Computed values

| formula | space group | case | theory | remark | result |
|---|---|---|---|---|---|
| Mg2Y3Sc | - | (101) film, about 14 Å thick ({301} on the underlying tetragonal axes), with Ca for the outermost Mg | DFT (r2SCAN) | - | average DOS within approximately ±0.2 eV of the Fermi level 1.521 states/eV per atom |
| copper antimonide Cu11Sb3 | Pm, no. 6 | neutral Cu monovacancy (site 4 of 11), 28 atoms per supercell | DFT (r2SCAN) | - | average DOS within approximately ±0.4 eV of the Fermi level 0.259 states/eV per atom |
| titanium tantalum nickel silicide TiTaNi2Si2 | Amm2, no. 38 | neutral Si monovacancy (14-fold site), 24 atoms per supercell | DFT (r2SCAN) | - | average outward relaxation of the first-neighbor shell around the defect 0.006 Å; largest displacement of a host atom 0.231 Å |
| Au5InGe | P4/mmm | neutral B interstitial, 28-atom cell, from the pure elements | r2SCAN+SOC | doubtful: it includes the strain energy of another functional's geometry | formation enthalpy 1.35 eV |
| lead cadmium telluride Pb4CdTe5 | - | (100) thin film, film thickness ~8 Å, {322}-oriented with respect to the parent cubic axes, Se in place of the outermost Te | DFT (PBEsol) | - | mean nearest-neighbour distance 2.869 Å; vertical height h between the lowest and highest atoms 6.442 Å; substituent–host nearest-neighbor distance in the film 2.666 Å |
| lanthanum copper selenide La6CuSe5 | C2/m, no. 12 | (010) face, 19.1 Å thick film | r2SCAN+D4 | - | surface energy γ 0.98 J/m2 |
| MgMoO4 | C2/c | sheet, 1 layer | MGGAC | - | CBM depth below vacuum 4.76 eV |
| intermetallic Pt2Al3 | P-3m1, no. 164 | Na incorporated on the Al sublattice (6-fold site), site fraction 1/18 | AM05 | - | average DOS within approximately ±0.4 eV of the Fermi level 0.217 states/eV per atom |
| iron tantalum sulfide FeTa2S6 | C2/m, no. 12 | 2D form, number of layers: 1 | hybrid DFT (HSE06) | doubtful | CBM depth below vacuum 5.62 eV |
| tantalum niobium carbide Ta5NbC6 | P-3m1, no. 164 | Hf incorporated on the Nb sublattice, site fraction 1/4 | DFT (PBEsol) | - | lattice constant a 3.145 Å; c-axis lattice parameter 15.41 Å; mean dopant–neighbour distance over the 6 closest atoms 2.255 Å; relative change in volume per atom 0.383 % |
| intermetallic CaMg2Cu4 | I4/mmm, no. 139 | - | DFT (LDA) | doubtful: it includes the strain energy of another functional's geometry | E_f -0.03 eV per atom |
| yttrium(III) telluride (Y2Te3) | Fddd, no. 70 | (010) face, 12.1 Å thick film | AM05 | - | theoretical smallest valence-to-conduction band gap at the same k-point 0.804 eV |
| cubic potassium bismuthide | - | Sb incorporated on the Bi sublattice, site fraction 1/8 | DFT (r2SCAN) | - | substitution energy -0.16 eV |
| intermetallic AgZn4(110) slab | I4/m, no. 87 | 13.0 Å thick film | DFT (PBEsol) | - | surface energy γ 1.14 J/m2 |
| intermetallic Ta4Mo3Ir | Pmmm, no. 47 | neutral Ir monovacancy, 32 atoms per supercell | DFT (PBEsol) | - | average DOS within approximately ±0.4 eV of the Fermi level 0.607 states/eV per atom |
| ordered CsCl0.75Br0.25(100) slab | I4/mmm, no. 139 | 3.5 Å thick film | DFT (r2SCAN) | - | surface energy γ 0.12 J/m2 |